Computed values

Interstitial O paired with Mo substituting for Al in Al2Cu [I4/mcm, no. 140] (θ phase structure, 96-site supercell, 3.68 Å apart, sharing 1 host neighbour, O beside 4 Al) was studied in RPBE on rescaled r2SCAN geometries (remark: not checked against measurements; the interaction reaches far, so further shells and periodic images may matter), where its E_bind (> 0 attractive, < 0 repulsive) equals 0.218 eV.
Within RPBE//rev-vdW-DF2, the reaction Co(CO)(NO)* → Co(CO)* + NO* on Co/Si-terminated CoSi(100) (remark: this method puts whole depositions too far uphill) is found to have a reaction energy with each species adsorbed separately of 0.47 eV.
the aqueous equilibrium [Cd(HO2)(H2O)5]⁺ ⇌ [Cd(H2O2)(OH)2(H2O)3] + H⁺ (ligand, in any protonation state: peroxide) was studied in ωB97M-V/SMD//B3LYP-D4 with 12 explicit outer waters (remark: this method missed its lab check; the method's mean absolute error on like measurements is 1.6 log units; a species often fell apart among outer waters), where its acid dissociation exponent at 25 °C equals 10.0 and its standard Gibbs energy of reaction (ΔrG°) at 25 °C equals 56.9 kJ mol⁻¹.
The reaction benzaldehyde → C7H6O* (in which the surface's O-Si bond parts) on a-SiO2 slab with 4.1 surface OH per nm² (surface cell area 1.45 nm², p = 10 Pa) was studied in transition-state theory on r2SCAN+rVV10 (remark: this method missed its lab check on sticking probabilities; one patch of a glass that a learned potential made; the slab has a lower form), where its log₁₀ of the net reaction rate per surface site (s⁻¹) at 150 °C, side reactions ignored equals -11.9, its log₁₀ of the net reaction rate per surface site (s⁻¹) at 250 °C, side reactions ignored equals -9.5, its log₁₀ of the net reaction rate per surface site (s⁻¹) at 350 °C, side reactions ignored equals -8.2 and its log₁₀ of the net reaction rate per surface site (s⁻¹) at 450 °C, side reactions ignored equals -7.4.
Within r2SCAN, Si substituting for Sc at the coincidence interface of Al3Sc(111) with Ru(0001) (substituting on the most compressed Sc site, one solute atom per 0.87 nm², matched at 3:13 surface cells, rotated by 16.1°, Ru strained by 2.7% and 2.7%) (remark: not checked against measurements; an idealized interface, with no sites tried inside the Ru) is found to have an energy change on moving the solute from a substitutional site in bulk Al3Sc to the segregation site of -1.92 eV.
Within LAK on r2SCAN geometries, an O atom (bonded to 2 Ga and 1 Zn; 2.94 Å from the defect) at interstitial H (charge -1; as H on metal; nearest metals Zn at 1.7 Å, Zn at 1.9 Å, Ga at 2.4 Å, Ga at 3.2 Å and Zn at 3.3 Å) in amorphous gallium-zinc oxide (1:1 Ga:Zn) (remark: such values missed their lab check; a learned potential made the glass; usually not the lowest form at this charge) is found to have a ¹⁷O quadrupole coupling constant (C_Q) of 4.55 MHz.
Within rev-vdW-DF2//r2SCAN+rVV10, the reaction Mo(NtBu)2(NMe2)2 → Mo(NtBu)2(NMe2)* + NMe2* (Mo(NtBu)2(NMe2)2 = bis(tert-butylimido)bis(dimethylamido)molybdenum) at a full inhibitor layer of butylphosphonic acid (bound by BuPO3H2 → PC4H10O3* + ½ H2; 5.6 per nm²), less one molecule per cell, on clean (100) surface of TiN (1.78 nm² surface unit cell) (remark: not checked against measurements; from a constrained structure, not a true saddle) is found to have a saddle-point energy relative to the isolated reactants of 6.87 eV, an Ea from the adsorbed state of 7.52 eV and a ΔETS, inhibited minus uninhibited surface, each at its best site of 9.05 eV.
Within r2SCAN, an O atom (neighbours Ga at 1.91 Å (which has 5 O), In at 2.16 Å (5 O), In at 2.17 Å (5 O), In at 2.22 Å (6 O)) in amorphous InGaZnO4 (defect-free, quenched sample 4) (remark: not checked against measurements; a learned potential made the glass) is found to have an initial-state O 1s core-level shift (CLS) from the mean O binding energy in the defect-free film of 0.25 eV.
the gas-phase reaction Fe(hfac)3 + H2O → Fe(OH)(hfac)2 + Hhfac (hfac: hexafluoroacetylacetonato) was studied in r2SCAN-D4//PBE0-D3(BJ) (remark: not checked against measurements; the saddle lies below the separated products; a ground state's spin is unsure; the barrier from the reactants' complex may be much higher), where its apparent enthalpy barrier of the single step at 298 K, relative to infinitely separated reactants equals 63.8 kJ mol⁻¹.
Within ωB97M-V//ωB97X-D3(BJ), gaseous TiCl4(OMe2) (name: tetrachloro(dimethyl ether)titanium) (remark: not checked against measurements) is found to have a VIE of 10.79 eV, an ionization energy (adiabatic) of 9.70 eV, a vertical electron affinity (VEA) of 2.39 eV and an adiabatic EA of 2.97 eV.
Within ωB97M(2)//PBE0-D3(BJ), the gas-phase reaction InBr2 → InBr + Br (remark: not checked against measurements) is found to have a DH_298 (bond dissociation enthalpy) of 138.8 kJ mol⁻¹.
Within r2SCAN-D4//ωB97X-D3(BJ), the gas-phase ion-pair formation e⁻ + Ru(CO)4(CNMe) → Ru(CO)4⁺ + CNMe⁻ (as loosely held pieces) + e⁻ (CNMe: methyl isocyanide) (remark: not checked against measurements) is found to have a minimum energy thermochemically required for the reaction at 0 K of 9.56 eV.
Within rev-vdW-DF2//r2SCAN+rVV10, aniline adsorbed on fluorinated monoclinic HfO2(001), with 7.6 bridging F per nm² (intact molecule, surface coverage 0.95 nm^-2) (remark: not checked against measurements; one of several forms of this termination; the surface is metastable, as it has a lower form) is found to have an adsorption energy E_ads (negative = exothermic) of -1.40 eV.
Within optB88-vdW//rev-vdW-DF2, Al(CH3CH(CH2)CH3)3Br adsorbed on Al/Sc-terminated Al3Sc(111) (remark: the same calculation in rev-vdW-DF2 missed its lab check) is found to have a ΔEf [Al(s), HBr(g), CH4(g), H2(g) reference] of 4.25 eV.
the gas-phase dissociation GeMe3(OPh) → GeMe2(OPh) + CH3 was studied in r2SCAN-D4//ωB97X-D3(BJ) (remark: not checked against measurements), where its bond cleavage energy at 0 K equals 3.11 eV.
Within r2SCAN with semicore states, an O atom (bonded to 1 In and 2 Ga at 1.82 to 2.34 Å) in amorphous In-Ga-Zn oxide (In:Ga:Zn = 2:2:1) (defect-free, quenched sample 7) (remark: such values missed their lab check; a learned potential made the glass) is found to have a ¹⁷O quadrupole coupling constant (C_Q) of -4.83 MHz.
single Ni atom on free-standing graphene with a six-atom vacancy (one ring removed) whose 6 edge atoms are substituted by O was studied in r2SCAN+rVV10 (remark: this method missed its lab check; the saddle is unconfirmed), where its transition-state energy relative to the isolated atom, for passage through the sheet equals -0.29 eV, its energy relative to bulk Ni at the transition state for passing through equals 4.56 eV and its energy at the top of the pass-through path measured from the adatom state on the pristine monolayer equals 0.91 eV.
Within optB88-vdW//rev-vdW-DF2, CCHO* → HCO* + C* on Ir(111) (remark: not checked against measurements) is found to have a reaction energy with each species adsorbed separately of -0.05 eV.
Within harmonic transition-state theory on r2SCAN+rVV10//rev-vdW-DF2, the reaction SiF4* → SiF3* + F* on Si-terminated MnP-type RhSi(011) (axes b < a < c) (remark: the same calculation in rev-vdW-DF2 missed its lab check on barriers) is found to have a base-10 logarithm of the forward reaction rate constant in s⁻¹ at 200 °C of 4.8, a base-10 logarithm of the forward reaction rate constant in s⁻¹ at 300 °C of 6.0, a base-10 logarithm of the forward reaction rate constant in s⁻¹ at 400 °C of 6.9, a log10 of the backward rate constant in site⁻¹ s⁻¹ at 300 °C and unit coverages of -3.0 and a log10 of the reactive sticking probability at 300 °C of -6.4.
wurtzite GaN with B on 12.5% of the cation sites (stress-free, one quasi-random Ga42B6N48 cell, single domain) was studied in PBEsol (remark: the same calculation in r2SCAN+rVV10 missed its lab check; functionals disagree widely), where its d33 equals 1.6 pm/V and its effective thin-film piezoelectric constant d33,f, clamped in plane, along c equals 1.07 pm/V.
the gas-phase dissociative ionization e⁻ + WHCl4 → WCl4 + H⁺ + 2 e⁻ was studied in r2SCAN-D4//ωB97X-D3(BJ) (remark: not checked against measurements), where its minimum energy thermochemically required for the reaction at 0 K equals 15.54 eV.
Within r2SCAN+rVV10//rev-vdW-DF2, bond cleavage in SiIN(CH3)2* yielding N(CH3)2* and SiI* on a hexagonal MoSi2(10-11) surface terminated by Si atoms (remark: not checked against measurements) is found to have a reaction energy with each species adsorbed separately of -0.14 eV.
A Ca dopant on a Si site in zinc-blende GeSi [F-43m, no. 216] (chemically ordered cell, 1E20 defects/cc, each of charge -2, Ca relaxes away from the substitutional site, carrier scattering of phonons omitted) was studied in r2SCAN + T-matrix and Boltzmann transport (remark: this method missed its lab check on dopants that give free carriers; the real, disordered material conducts heat much less well), where its κL (300 K, defect mass perturbation only) equals 123 W/m·K and its κL (300 K, defect IFC perturbation only) equals 32.8 W/m·K.
Within TASK, a missing As atom near the interface of Al2O3 on In0.5Ga0.5As(001) terminated by cations (1.9 Å deep in In0.5Ga0.5As from its bottom cation-terminated (001) interface with Al2O3 (interface 2), site with 2 Ga and 2 In nearest neighbors) (remark: one site in one model; includes a wider rearrangement of the stack; the same calculation in HSE06 missed its lab check) is found to have a thermodynamic charge transition level ε(+1/-1) referenced to the In0.5Ga0.5As valence band maximum of 0.58 eV.